DFT results

Compound & Symmetry & Theory & Smallest cell that fits Fe(001) within 2% [Å²] & Strain at the best simple match to Fe(001) [%] \\
\hline
RaLaFe$_{2}$O$_{5}$ & Pmm2 & DFT-r2SCAN & 33 & 0.5 \\